CuCdAlS3 (Cm), (010) surface, 7.6 Å film by r2SCAN meta-GGA → electron affinity (EA) 3.65 eV
Y2Ge3 (Immm), (001) surface, 12.5 Å film by r2SCAN meta-GGA → work function φ 2.17 eV
Fe-Pd-Au compound Fe₂Pd₈Au, (001)-oriented film, ~12 Å thick, indexed on the ordered crystal's axes, outermost Pd replaced by Pt by r2SCAN meta-GGA → theoretical electronic band gap 0.00 eV
Ir-Co compound IrCo₈ (#139), (001) facet, 3.5 Å thick film by HSE06 hybrid DFT (remark: doubtful: the cells may be in different spin or electronic states, so their differences needn't come from the stated change) → net spin moment 1.95 μB per atom